An O atom (bonded to 4 Zn; 3.86 Å from the defect) at an O vacancy holding two H (charge +2; as one H on metal and a hydroxyl; the missing O was bonded to 3 In and 1 Zn; nearest metals Zn at 1.7 Å, In at 2.0 Å, In at 2.6 Å, In at 3.0 Å and In at 3.6 Å) in amorphous In-Zn oxide (In:Zn = 1:3) was studied in HSE06 on r²SCAN geometries (remark: such values missed their lab check; a learned potential made the glass), where its ¹⁷O C_Q equals -2.61 MHz. An O atom (bonded to 1 In and 2 Ga; 1.73 Å from the defect) at an O vacancy holding one H (charge +1; as H on metal; the missing O was bonded to 1 In and 2 Ga; nearest metals Ga at 1.7 Å, Ga at 2.1 Å, In at 2.5 Å, Ga at 3.0 Å and Zn at 3.6 Å) in amorphous In-Ga-Zn oxide (In:Ga:Zn = 3:2:1) was studied in HSE06 on r²SCAN geometries (remark: such values missed their lab check; a learned potential made the glass), where its ¹⁷O C_Q equals 7.06 MHz. Within HSE06 on r²SCAN geometries, an O atom (bonded to 2 Ga and 1 Zn; to 3 Ga without the defect; 2.52 Å from the defect) at interstitial H (charge -1; as a hydroxyl; nearest metals Ga at 2.4 Å, Ga at 2.4 Å, Ga at 2.5 Å, In at 2.6 Å and Ga at 2.8 Å) in amorphous 1:4:1 indium-gallium-zinc oxide (remark: such values missed their lab check; a learned potential made the glass; metals trap two of the electrons, and in HSE06 such forms are almost never as stable as charge +1; includes a lasting rearrangement of the glass) is found to have a ¹⁷O C_Q of 4.25 MHz. Within r2SCAN meta-GGA, an O atom (of a hydroxyl; neighbours Zn at 1.96 Å (which has 3 O), Zn at 2.13 Å (4 O), Zn at 2.25 Å (4 O); H at 0.984 Å; 0.98 Å from the defect) at an O vacancy holding two H (charge +2; as one H on metal and a hydroxyl; the missing O was bonded to 1 Ga and 2 Zn; nearest metals Ga at 1.7 Å, Zn at 2.1 Å, Zn at 2.1 Å, Zn at 2.9 Å and Zn at 3.8 Å) in amorphous Ga-Zn-O with Ga:Zn = 1:1 (remark: such values missed their lab check; a learned potential made the glass) is found to have a ¹⁷O C_Q of -4.73 MHz and an asymmetry parameter η of the electric field gradient tensor of 0.50. An O atom (bonded to 2 Ga and 1 Zn; 1.64 Å from the defect) at interstitial H (charge +1; as a hydroxyl; nearest metals Zn at 2.3 Å, Zn at 2.4 Å, Ga at 2.5 Å, Zn at 2.6 Å and Ga at 2.7 Å) in amorphous 1:3:6 indium-gallium-zinc oxide was studied in r2SCAN meta-GGA (remark: such values missed their lab check; a learned potential made the glass), where its ¹⁷O C_Q equals 4.42 MHz and its asymmetry parameter η of the electric field gradient tensor equals 0.49. Within HSE06 on r²SCAN geometries, an O atom (bonded to 3 Ga; 3.17 Å from the defect) at an O vacancy with one H 3.2 Å away (charge -1; as H on metal; the missing O was bonded to 3 Ga; the metals nearest to the vacant site are Ga at 1.6 Å, In at 1.8 Å, Ga at 2.1 Å, Ga at 3.1 Å and Ga at 3.4 Å) in amorphous In-Ga-O with In:Ga = 1:5 (remark: such values missed their lab check; a learned potential made the glass; metals trap two of the electrons, and in HSE06 such forms are almost never as stable as charge +1) is found to have a ¹⁷O C_Q of 6.34 MHz. An O atom (bonded to 1 In and 2 Ga; 2.93 Å from the defect) at an O vacancy holding two H (charge 0; as two H on metals; the missing O was bonded to 2 Ga; nearest metals Ga at 1.7 Å, Ga at 1.9 Å, Ga at 2.6 Å, In at 3.4 Å and In at 3.5 Å) in amorphous In-Ga oxide (In:Ga = 1:2) was studied in HSE06 on r²SCAN geometries (remark: such values missed their lab check; a learned potential made the glass; includes a lasting rearrangement of the glass), where its ¹⁷O C_Q equals 5.39 MHz. An O atom (bonded to 3 In and 1 Ga; 3.32 Å from the defect) at an O vacancy (charge 0; the missing O was bonded to 3 In; nearest metals In at 1.5 Å, In at 2.3 Å, In at 2.8 Å, In at 3.8 Å and In at 3.9 Å) in amorphous 4:1:1 indium-gallium-zinc oxide was studied in HSE06 on r²SCAN geometries (remark: such values missed their lab check; a learned potential made the glass; includes a lasting rearrangement of the glass), where its ¹⁷O C_Q equals -3.28 MHz. An O atom (bonded to 1 In, 1 Ga and 1 Zn; 3.20 Å from the defect) at interstitial H (charge -1; as a hydroxyl; nearest metals Zn at 2.2 Å, Ga at 2.2 Å, In at 2.7 Å, Zn at 2.8 Å and Ga at 3.1 Å) in amorphous 1:2:1 indium-gallium-zinc oxide was studied in LAK on r²SCAN geometries (remark: such values missed their lab check; a learned potential made the glass; metals trap two of the electrons, and in HSE06 such forms are almost never as stable as charge +1), where its ¹⁷O C_Q equals 4.60 MHz. An O atom (bonded to 3 Ga; 3.33 Å from the defect) at interstitial H (charge -1; as a hydroxyl; nearest metals Ga at 2.3 Å, Ga at 2.5 Å, In at 2.5 Å, In at 3.2 Å and In at 3.2 Å) in amorphous In-Ga oxide (In:Ga = 1:1) was studied in LAK on r²SCAN geometries (remark: such values missed their lab check; a learned potential made the glass; metals trap two of the electrons, and in HSE06 such forms are almost never as stable as charge +1; includes a lasting rearrangement of the glass), where its ¹⁷O C_Q equals 6.40 MHz. An O atom (bonded to 2 In, 1 Ga and 1 Zn; 3.61 Å from the defect) at interstitial H (charge -1; as a hydroxyl; nearest metals Zn at 2.4 Å, Ga at 2.6 Å, In at 2.7 Å, In at 2.8 Å and Ga at 3.0 Å) in amorphous In-Ga-Zn oxide (In:Ga:Zn = 2:3:1) was studied in LAK on r²SCAN geometries (remark: such values missed their lab check; a learned potential made the glass; it may ionize in a larger cell; metals trap two of the electrons, and in HSE06 such forms are almost never as stable as charge +1), where its ¹⁷O C_Q equals 2.18 MHz. Within r2SCAN meta-GGA, an O atom (bonded to 2 In and 1 Zn; 3.66 Å from the defect) at interstitial H (charge -1; as a hydroxyl; nearest metals Zn at 2.6 Å, Ga at 2.7 Å, In at 2.7 Å, In at 2.7 Å and Zn at 3.1 Å) in amorphous 2:1:1 indium-gallium-zinc oxide (remark: such values missed their lab check; a learned potential made the glass; it may ionize in a larger cell; metals trap two of the electrons, and in HSE06 such forms are almost never as stable as charge +1) is found to have a ¹⁷O C_Q of 5.98 MHz and an asymmetry parameter η of the electric field gradient tensor of 0.27. Within LAK on r²SCAN geometries, an O atom (bonded to 2 Ga; 2.70 Å from the defect) at an O vacancy (charge 0; the missing O was bonded to 3 Ga; nearest metals Ga at 1.6 Å, Ga at 1.6 Å, Ga at 2.7 Å, Ga at 3.1 Å and Ga at 3.6 Å) in amorphous Ga2O3 (remark: such values missed their lab check; a learned potential made the glass) is found to have a ¹⁷O C_Q of -5.12 MHz. Within LAK on r²SCAN geometries, an O atom (bonded to 2 In, 1 Ga and 1 Zn; 2.85 Å from the defect) at an O vacancy with one H 2.3 Å away (charge -1; as H on metal; the missing O was bonded to 2 In and 1 Zn; the metals nearest to the vacant site are In at 1.6 Å, In at 1.8 Å, Zn at 2.3 Å, Zn at 2.8 Å and Zn at 3.3 Å) in amorphous 2:1:2 indium-gallium-zinc oxide (remark: such values missed their lab check; a learned potential made the glass; metals trap two of the electrons, and in HSE06 such forms are almost never as stable as charge +1) is found to have a ¹⁷O C_Q of 2.25 MHz. Within r²SCAN with semicore states, an O atom (bonded to 4 In at 2.07 to 2.29 Å) in amorphous In-Zn oxide (In:Zn = 2:1) (defect-free, quenched sample 3) (remark: such values missed their lab check; a learned potential made the glass) is found to have a ¹⁷O C_Q of -2.44 MHz. Within LAK on r²SCAN geometries, an O atom (neighbours In at 2.12 Å (which has 6 O), In at 2.14 Å (3 O), In at 2.15 Å (6 O); 2.67 Å from the defect) at an O vacancy holding two H (charge 0; as two H on metals; the missing O was bonded to 3 In; nearest metals In at 2.2 Å, In at 2.3 Å, In at 2.4 Å, In at 3.2 Å and In at 3.2 Å) in amorphous In$_2$O$_3$ (remark: such values missed their lab check; a learned potential made the glass) is found to have a ¹⁷O C_Q of 3.74 MHz and an asymmetry parameter η of the electric field gradient tensor of 0.72.